First-principles data

r2SCAN+rVV10 with HSE06 band edges gives an antimonene/bismuth telluroiodide van der Waals heterostructure (remark: unreliable, as it has next to no gap; this method failed a lab check: barrier for holes) a VBO (BiTeI relative to antimonene) of -1.376 eV.

r2SCAN+rVV10 with HSE06 band edges gives the copper(111)/orthorhombic perovskite-type lanthanum scandate (010) interface a Schottky barrier to the conduction band of 2.95 eV.

HSE06+SOC gives free carriers (electrons) in InTeSe3 (P2_1/m) a Seebeck coefficient S at T = 600 K and doping concentration 1e+20 cm⁻³ of 3 μV/K.

r2SCAN+SOC predicts that AlZn6Mn2 (Fmmm) has a Mn orbital moment for magnetization along the b axis of 0.009 μB and a m_L(Mn) with spins along the a direction of 0.010 μB.

r2SCAN predicts that BaH2SiP4O14 (P-1) (at 600 K) has a lattice thermal conductivity along the a axis of 2.6 W/m-K.

r2SCAN+rVV10 with HSE06 band edges gives a tetragonal BST50(110) [perovskite (100)]/rhombohedral thallium bismuth sulfide (01-12) stack (remark: this method missed its lab check) a CBO (BaSrTi2O6 relative to TlBiS2) of 0.52 eV.

HSE06 with a spin-orbit shift gives a bismuth tellurochloride/In2Se3-oct van der Waals heterostructure a calculated band gap E_g of In2Se3-oct of 1.504 eV and a calculated band gap E_g of BiTeCl of 1.337 eV.

r2SCAN predicts that the 197Au Mössbauer parameters of Au2SrSi (Cmcm) has an Au quadrupole splitting of -2.44 mm/s, an electric field gradient V_zz at Au of -22.0 ×10²¹ V/m² and an Au quadrupolar asymmetry parameter η_Q of 0.54.

r2SCAN with HSE06 band edges predicts that a Sn_Bi center in MgBi2O4 (C2/m) (in the growth that favours it most) has a formation energy in the +1 charge state with the Fermi level at the valence band maximum of -0.48 eV.

r2SCAN predicts that BaMg2IrGa (P4/mmm) has a heat of formation of -0.46 eV per atom.

r2SCAN predicts that the 193Ir Mössbauer spectrum of Hf3Zr3IrSb2 (P-62m) has an Ir quadrupole splitting of 6.53 mm/s, an electric field gradient V_zz at Ir of 42.4 ×10²¹ V/m² and an Ir quadrupolar asymmetry parameter η_Q of 0.00.

r2SCAN predicts that LaGd2Mg3Ir2Pt (Amm2) has an electric field gradient V_zz at La of 0.61 ×10²¹ V/m², a La quadrupolar asymmetry parameter η_Q of 0.18, a La quadrupolar coupling constant C_Q (absolute value) of 3.06 MHz and a highest zero-field quadrupole resonance frequency of the La nuclei of 0.653 MHz.